formula; symmetry; method; result
Ba7Pd(BO3)6; R-3; r2SCAN; "number of electrons in occupied 5p states per Ba atom 5.9; occupied Ba 5p band centre relative to the VBM -10.38 eV; number of electrons in occupied 4d states per Pd atom 8.0; occupied Pd 4d band centre relative to the VBM -3.30 eV; number of electrons in occupied 2p states per B atom 1.1; occupied B 2p band centre relative to the VBM -3.82 eV"
Sc4Ni2CuAg; R-3m, rhombohedral; r2SCAN; "number of electrons in occupied 4d states per Ag atom 9.7; centroid of the occupied Ag 4d PDOS (EF = 0) -5.73 eV"
ZrTa4Ru5; P4/mmm, tetragonal; r2SCAN; "number of electrons in occupied 4d states per Zr atom 2.9; centroid of the occupied Zr 4d PDOS (EF = 0) -2.33 eV; number of electrons in occupied 5d states per Ta atom 3.8; centroid of the occupied Ta 5d PDOS (EF = 0) -3.69 eV; number of electrons in occupied 4d states per Ru atom 7.3; centroid of the occupied Ru 4d PDOS (EF = 0) -3.41 eV"
La6Au3N; P21/c; r2SCAN; "number of electrons in occupied 5d states per La atom 2.1; centroid of the occupied La 5d PDOS (EF = 0) -1.78 eV; number of electrons in occupied 4f states per La atom 0.2; centroid of the occupied La 4f PDOS (EF = 0) -2.02 eV; number of electrons in occupied 5d states per Au atom 9.5; centroid of the occupied Au 5d PDOS (EF = 0) -5.10 eV"
Mg8Ag2Sn; Imm2, orthorhombic; r2SCAN; "number of electrons in occupied 4d states per Ag atom 9.9; centroid of the occupied Ag 4d PDOS (EF = 0) -5.48 eV; number of electrons in occupied 5s states per Sn atom 1.8; centroid of the occupied Sn 5s PDOS (EF = 0) -7.86 eV; number of electrons in occupied 5p states per Sn atom 4.4; centroid of the occupied Sn 5p PDOS (EF = 0) -2.93 eV"
CoGaAlS4; P4122, tetragonal; r2SCAN; "number of electrons in occupied 3p states per S atom 4.7; occupied S 3p band centre relative to the VBM -3.27 eV"
Y3HfAl8; P3m1, trigonal; r2SCAN; "number of electrons in occupied 4d states per Y atom 2.3; centroid of the occupied Y 4d PDOS (EF = 0) -1.90 eV; number of electrons in occupied 5d states per Hf atom 3.0; centroid of the occupied Hf 5d PDOS (EF = 0) -1.63 eV; number of electrons in occupied 3p states per Al atom 2.2; centroid of the occupied Al 3p PDOS (EF = 0) -3.25 eV"
AgNiIrF6; P-31c; r²SCAN+U; "number of electrons in occupied 2p states per F atom 5.6; occupied F 2p band centre relative to the VBM -5.44 eV"
GeOSe; P21/c, monoclinic; r²SCAN+rVV10; "number of electrons in occupied 4s states per Ge atom 0.9; occupied Ge 4s band centre relative to the VBM -8.59 eV; number of electrons in occupied 4p states per Ge atom 1.3; occupied Ge 4p band centre relative to the VBM -4.15 eV; number of electrons in occupied 2p states per O atom 5.0; occupied O 2p band centre relative to the VBM -3.66 eV"
Rb4Ce3PuSe8; R-3m; r²SCAN+rVV10; "number of electrons in occupied 4p states per Rb atom 6.0; occupied Rb 4p band centre relative to the VBM -11.68 eV; number of electrons in occupied 5d states per Ce atom 1.7; number of electrons in occupied 4f states per Ce atom 1.2; occupied Ce 4f band centre relative to the VBM -0.24 eV; number of electrons in occupied 6d states per Pu atom 2.0"
C17H20N2; P21, monoclinic; r²SCAN+rVV10; "number of electrons in occupied 2p states per C atom 2.9; occupied C 2p band centre relative to the VBM -5.38 eV; number of electrons in occupied 1s states per H atom 0.7; occupied H 1s band centre relative to the VBM -6.05 eV; number of electrons in occupied 2p states per N atom 3.3; occupied N 2p band centre relative to the VBM -4.25 eV"
La4Mg3Fe2; P2/m, monoclinic; r2SCAN; "number of electrons in occupied 5d states per La atom 2.7; centroid of the occupied La 5d PDOS (EF = 0) -1.42 eV; number of electrons in occupied 4f states per La atom 0.1; centroid of the occupied La 4f PDOS (EF = 0) -0.99 eV; number of electrons in occupied 3d states per Fe atom 6.8; centroid of the occupied Fe 3d PDOS (EF = 0) -2.19 eV"
CaLaCrTaO6; Pc, monoclinic; r²SCAN+U; "number of electrons in occupied 5d states per Ta atom 2.4; occupied Ta 5d band centre relative to the VBM -6.24 eV; number of electrons in occupied 2p states per O atom 5.0; occupied O 2p band centre relative to the VBM -4.82 eV"
BaMn2Ge2; I4/mmm, tetragonal; r2SCAN; "number of electrons in occupied 5p states per Ba atom 6.0; centroid of the occupied Ba 5p PDOS (EF = 0) -13.52 eV; number of electrons in occupied 3d states per Mn atom 5.5; centroid of the occupied Mn 3d PDOS (EF = 0) -3.38 eV; number of electrons in occupied 4s states per Ge atom 1.6; centroid of the occupied Ge 4s PDOS (EF = 0) -8.65 eV"
Ca3Pd2Si2; Pbcm, orthorhombic; r2SCAN; "number of electrons in occupied 4d states per Pd atom 9.4; centroid of the occupied Pd 4d PDOS (EF = 0) -3.66 eV; number of electrons in occupied 3p states per Si atom 3.7; centroid of the occupied Si 3p PDOS (EF = 0) -2.31 eV"
Zn11In3; Immm, orthorhombic; r2SCAN; "number of electrons in occupied 3d states per Zn atom 10; centroid of the occupied Zn 3d PDOS (EF = 0) -7.74 eV; number of electrons in occupied 5s states per In atom 1.7; centroid of the occupied In 5s PDOS (EF = 0) -5.14 eV; number of electrons in occupied 5p states per In atom 2.8; centroid of the occupied In 5p PDOS (EF = 0) -3.76 eV"